Compound & Space group & Case & Method & Remark & Ionization energy [eV] \\
\hline
monoclinic Zn₄MnTe₅ & Cm & (30-2) slab, outermost layer Zn₄MnTe₅, subsurface Zn₄MnTe₅, from the bulk band edges & r2SCAN+rVV10 & - & 5.45 \\
rhombohedral Sr₆Ni₅O₁₅ & R32 & (11-20) slab, outermost layer 2 Sr, subsurface SrO₂, from the bulk band edges & r2SCAN+U & - & 3.43 \\
Ba2SnS4 & Ama2 & (010) surface, ending in half a plane of Ba over S, from the bulk band edges & r2SCAN+rVV10 & - & 4.63 \\
alpha-Gd₂NCl₃ & - & (010) slab, outermost layer 0.5 Cl (out of NCl), subsurface Gd, Cl, NCl₀.₅ (out of NCl) and Cl, from the bulk band edges & hybrid DFT (HSE06) & - & 6.80 \\
orthorhombic Cu₂CdSiTe₂Se₂ & Fmm2 & (111) slab, outermost layer half a plane of Cd, subsurface Se, from the bulk band edges & hybrid DFT (HSE06) & - & 5.51 \\
double perovskite Ba₂DyNbO₆ & - & (111) slab, outermost layer half a plane of Dy, subsurface BaO₃, from the bulk band edges & DFT (r2SCAN) & 4f levels left out & 3.20 \\
clinoenstatite-type MgGeO₃ & - & (010) slab, outermost layer 2 O, subsurface Mg, from the bulk band edges & DFT (r2SCAN) & - & 7.07 \\
hexagonal DyCo(CN)₆ & P6₃/mmc & (11-20) slab, outermost layer 2 C, subsurface 2 N and DyCoC₂N₂, from the bulk band edges & DFT (r2SCAN) & 4f levels left out & 6.67 \\
luzonite-type In₀.₇₅Ga₀.₂₅As & P-43m & (110) slab, outermost layer As, subsurface 2 In, from the bulk band edges & hybrid DFT (HSE06) & - & 5.17 \\
monoclinic Ti₃TaO₈ & P2 & (001) slab, outermost layer 2 O, subsurface Ti and Ta, from the bulk band edges & DFT (r2SCAN) & - & 4.34 \\
CaS3O10 & P21/c & (010) surface, ending in O (out of SO) over O, O, S (out of SO) and SO, from the bulk band edges & DFT (r2SCAN) & - & 9.09 \\
orthorhombic Ca₃Ga₂As₄ & Pnnm & (110) slab, outermost layer As, subsurface Ga, Ca and As, from the bulk band edges & hybrid DFT (HSE06) & - & 4.78 \\
Ni3Fe4(PO4)6 & P-1 & (01-1) surface, ending in O (out of NiO2) over NiO (out of NiO2) and PO2, from the bulk band edges & r2SCAN+U & - & 7.91 \\
orthorhombic Na₃POS₃ & Cmc2₁ & (100) slab, outermost layer Na, subsurface S, from the bulk band edges & hybrid DFT (HSE06) & - & 5.98 \\
monoclinic Ba₂TiOF₆ & Cc & (010) slab, outermost layer F, subsurface BaF, from the bulk band edges & DFT (r2SCAN) & - & 7.67 \\
MnInGaF6 & P312 & (0001) surface, ending in half a plane of In over 3 F, from the bulk band edges & hybrid DFT (HSE06) & - & 6.39 \\